Computed values

formula & symmetry & system & functional & remark & result \\
\hline
aqueous cleavage of the Sb-O bond of Sb(OH)2-OSb(OH)2 (a cluster model of the native oxide of a III-V compound of Sb) by F⁻ & - & microsolvated by 3 extra waters, 1 mol/L etchant, associative route & ωB97M-V/C-PCM//B3LYP-D4 & this method missed its lab check; the change with temperature is unreliable & log10 of the Eyring rate per bond in s⁻¹ (80 °C, 1 mol/L of etchant) 4.6 \\
gaseous WOBr2 & - & name: dibromooxotungsten & ωB97M-V//ωB97X-D3(BJ) & a ground state's spin is unsure & ground-state spin multiplicity 3 \\
PF3(ads) on CO-precovered Ru(0001) with a CO areal density of 5.9 × 10^14 cm⁻² & - & A = 1.02 nm² & r²SCAN+rVV10//rev-vdW-DF2 & the same calculation in rev-vdW-DF2 missed its lab check on clean surfaces & adsorption energy (negative if bound) -2.17 eV; change in adsorption energy from the clean surface (positive if weaker) 0.07 eV \\
the gas-phase dissociative electron attachment e⁻ + TaOBr2 → TaBr2 + O⁻ & - & - & PBE0-D3(BJ)//ωB97X-D3(BJ) & not checked against measurements; a ground state's spin is unsure & thermochemical threshold energy at 0 K 6.55 eV \\
gas-phase reaction Li(C5Me5) → Li + C5Me5 & - & - & a collision-limit estimate on ωB97M(2)//PBE0-D3(BJ) & not checked against measurements & log10 of an upper bound on the high-pressure rate constant in s⁻¹ (200 °C) -15.6; log10 of an upper bound on the high-pressure rate constant in s⁻¹ (300 °C) -9.8; log10 of an upper bound on the high-pressure rate constant in s⁻¹ (400 °C) -5.6 \\
gas-phase dissociative electron attachment e⁻ + Si(O)Me2 → SiMe2⁻ + O & - & - & ωB97M-V//ωB97X-D3(BJ) & not checked against measurements & thermochemical threshold energy at 0 K 6.20 eV \\
the aqueous cleavage of the Si-Ge bond of SiH(OH)2-GeH3 (a cluster model of SiGe) by water & - & 3 further explicit waters, in pure water, a second alternative to the lowest path found, associative path & ωB97M-V/C-PCM//B3LYP-D4 & this method missed its lab check; ωB97M-V's barriers for Ge and SiGe are far above those from measured etch rates & Gibbs energy barrier at 25 °C (largest rise from the reactants or any minimum reached first) 92.7 kJ/mol \\
gas-phase reaction ZrCl3(OSiH3) → ZrCl3 + OSiH3 & - & - & a collision-limit estimate on PBE0-D3(BJ) & not checked against measurements & log10 of an upper bound on the high-pressure rate constant in s⁻¹ (200 °C) -40.6; log10 of an upper bound on the high-pressure rate constant in s⁻¹ (300 °C) -30.2; log10 of an upper bound on the high-pressure rate constant in s⁻¹ (400 °C) -22.9 \\
Ir (fcc) sigma-9 (221)[1-10] symmetric tilt boundary containing Al & - & segregation site: most open Ir, boundary area per solute atom = 0.89 nm² & DFT-r2SCAN & this method missed its lab check & segregation energy from a substitutional site in bulk Ir (negative if bound) -0.03 eV \\
amorphous InGaZnO4 with 6.9 OH per nm² & - & C atom (bonded to 3 H and C) of intact adsorbed EtOH, coverage 0.86 per nm² & r²SCAN on r²SCAN+rVV10 geometries & one small patch, and a learned potential made the glass; the surface is metastable, as it has a lower form & Bader charge of C (ground state) 0.01 e; Bader charge of C (with the core hole, counting its charge) -1.11 e; adsorbate's gain of Bader electrons with the core hole (which overstates the charge transfer) 0.11 \\
bare ruthenium(0001) versus amorphous SiO2, OH coverage 4.1 nm⁻² & - & initial uptake of RuO4 after the inhibitor butanal (100 Pa; a layer with a one-molecule gap in each cell wherever it stays), at 10 Pa precursor & transition-state theory on rev-vdW-DF2//r²SCAN+rVV10 (no better than guessing on published processes) & this method missed its lab check on sticking probabilities; first steps on ideal surfaces, not a film's selectivity; one patch of a glass that a learned potential made; the limits are for a further step that takes 1 s or no time; the slab has a lower form; this approach missed its lab check on selectivity; uptake on Ru(0001) may be too high & lower limit of log10 of the uptake rate on Ru(0001) over that on SiO2 (150 °C) 12.2; lower limit of log10 of the uptake rate on Ru(0001) over that on SiO2 (250 °C) 10.7; lower limit of log10 of the uptake rate on Ru(0001) over that on SiO2 (350 °C) 9.6; upper limit of log10 of the uptake rate on Ru(0001) over that on SiO2 (150 °C) 24.7; upper limit of log10 of the uptake rate on Ru(0001) over that on SiO2 (250 °C) 23.1; upper limit of log10 of the uptake rate on Ru(0001) over that on SiO2 (350 °C) 21.9 \\
reaction [Ba(H2O)9]²⁺ + C6H4O2²⁻ ⇌ [Ba(C6H4O2)(H2O)7] + 2 H2O in aqueous solution & - & ligand, in any protonation state: catecholate & ωB97M-V/SMD//B3LYP-D4 with 12 explicit outer waters & this method missed its lab check; the method's mean absolute error on like measurements is 1.8 log units & log10 of the binding constant at 25 °C 5.8; standard Gibbs energy of reaction at 25 °C -33.2 kJ/mol \\
4H-SiC & P63mc & B on C's site next to interstitial H, 4H polytype, charge -1, spin 1/2, on the quasi-cubic site of C, about Cs symmetry, nucleus: H with 1 B at 1.31 Å and 2 Si at 1.68 to 1.70 Å, part of the defect and with the most spin & DD-PBE0 on HSE06 geometries & this charge is never the stable one & isotropic ¹H hyperfine coupling a 152 MHz; axial ¹H hyperfine coupling b (A∥ = a + 2b) 6.59 MHz; net spin on the atom (in its Voronoi cell) 0.150 electrons \\
hydroxylated monoclinic ZrO2(-111) surface (4.5 bridging OH/nm²) & - & O atom (in C6H18N3O3Zr; bonded to C and O) of the adsorbed product of the step O-Zr(NMe2)3* + O3 → O-Zr(NMe2)2(NMeCH2-OOOH)* (earlier: Zr(NMe2)4 binds at O-H and loses NMe2 as HNMe2), adsorbed at an areal density of 0.75/nm² & r²SCAN on r²SCAN+rVV10 geometries & the product may have lower forms & Bader charge of O (ground state) -0.59 e \\
(001)-oriented SrVO3/P4mm-BaTiO3/SrVO3 heterostructure with SrO-terminated electrodes under short-circuit boundary conditions & - & 17 cation planes thick, ending in TiO2, cubic perovskite SrVO3 strained to fit the film, abrupt single-domain model, planes counted from the interface that the polarization points away from & r²SCAN+rVV10 & not checked against measurements & out-of-plane polar cation-anion offset in cation plane 7 0.11 Å; out-of-plane polar cation-anion offset in cation plane 8 0.09 Å; out-of-plane polar cation-anion offset in cation plane 9 0.11 Å; out-of-plane polar cation-anion offset in cation plane 10 0.09 Å; out-of-plane polar cation-anion offset in cation plane 11 0.11 Å; out-of-plane polar cation-anion offset in cation plane 12 0.09 Å \\
the reaction SiH2N(CH3)2* → N(CH3)2* + SiH2* on Si-terminated ZrSi2(021) (axes c < a < b) & - & - & optB88-vdW//rev-vdW-DF2 & not checked against measurements & reaction energy (each species adsorbed separately) -0.53 eV \\